Computed values

At the LAK on r2SCAN geometries level, a Ga atom (bonded to 5 O; to 4 O without the defect; 3.34 Å from the defect) at an O vacancy holding one H (charge +1; as H on metal; the missing O was bonded to 1 In, 1 Ga and 2 Zn; nearest metals Ga at 1.9 Å, In at 2.3 Å, Zn at 2.6 Å, Zn at 3.1 Å and In at 3.6 Å) in non-crystalline InGaZnO4 (remark: such values missed their lab check; a learned potential made the glass; includes a lasting rearrangement of the glass) shows a ⁷¹Ga quadrupole coupling constant (C_Q) of 8.0 MHz.